First-principles data

Task: estimate the rev-vdW-DF2 result for Ge6TeS5 (space group Cm) (remark: doubtful).
Answer: m_e* 0.36 m_e

Task: estimate the PBEsol result for Zn3SiGe2C3S3 (space group P31m).
Answer: m_e* 0.34 m_e

Q: What does r2SCAN+D3(BJ)-ATM give for HfGeO4 (space group I41/amd)?
A: The m_e* is 0.47 m_e.

Task: estimate the r2SCAN+D3(BJ) result for a sheet of orthorhombic C2N2H5Cl (space group Cmc21, orthorhombic) (number of layers: 2).
Answer: m_e* 4.22 m_e

Task: estimate the r2SCAN+D3(BJ) result for a sheet of monoclinic InGa2Te3 (space group Cm, monoclinic) (1 monolayer).
Answer: m_e* 0.33 m_e

Q: What does r2SCAN+SOC give for Pb2CdS3 (space group Cmcm)?
A: The m_e* is 0.49 m_e.

Task: estimate the PBEsol result for orthorhombic Cs3H2F (space group Immm, orthorhombic) (remark: doubtful).
Answer: m_e* 0.77 m_e

Task: estimate the HSE06 result for tetragonal Na2CdGeO4 (space group I-4, tetragonal).
Answer: m_e* 0.38 m_e

Q: What does GLLB-SC give for monoclinic Mg6STe3Se2 (space group C2/m, monoclinic) (remark: doubtful)?
A: The m_e* is 0.31 m_e.

Task: estimate the PBEsol result for monoclinic Ba3Sr3S2Te2Se2 (space group P2/m, monoclinic).
Answer: m_e* 0.36 m_e

Task: estimate the rVV10 result for a sheet of USeO5 (space group P21/m) (1 layer) (remark: doubtful).
Answer: m_e* 7.53 m_e

Task: estimate the HSE06+D3(BJ) result for a sheet of ThNAt (space group P4/nmm) (3 layers).
Answer: m_e* 0.46 m_e

Task: estimate the PBEsol result for LaAgSeSO8 (space group P3m1).
Answer: m_e* 0.62 m_e

Q: What does rVV10 give for a sheet of rhombohedral La2GeI2 (space group R-3m, rhombohedral) (1 monolayer)?
A: The m_e* is 0.25 m_e.

Q: What does TASK give for tetragonal zirconium orthogermanate (space group P4/nbm, tetragonal)?
A: The m_e* is 1.24 m_e.

Q: What does r2SCAN+rVV10 give for triclinic Ge2ZnO2BrCl (space group P-1, triclinic) (remark: doubtful)?
A: The m_e* is 0.66 m_e.

Task: estimate the r2SCAN result for monoclinic CaCu2SiSe3Te (space group Cm, monoclinic).
Answer: m_e* 0.21 m_e

Q: What does r2SCAN give for tetragonal Ga5NP4 (space group I-4, tetragonal)?
A: The m_e* is 0.13 m_e.

Q: What does PBEsol give for hexagonal Na2SeS (space group P63mc, hexagonal)?
A: The m_e* is 0.34 m_e.

Q: What does HSE06 give for CsRbBr2F2 (space group I4mm)?
A: The m_e* is 1.23 m_e.

Task: estimate the SOGGA11 result for Ca6SeTe2S3 (space group C2) (remark: doubtful).
Answer: m_e* 0.39 m_e

Q: What does LDA (VWN) give for trigonal Mn2GeI6 (space group P-31m, trigonal) (remark: not the ground state; doubtful)?
A: The m_e* is 2.90 m_e.

Task: estimate the r2SCAN result for monoclinic NaLiPb2S3 (space group Cm, monoclinic).
Answer: m_e* 0.40 m_e

Q: What does HISS give for monoclinic KAuS3 (space group C2/c, monoclinic)?
A: The m_e* is 0.74 m_e.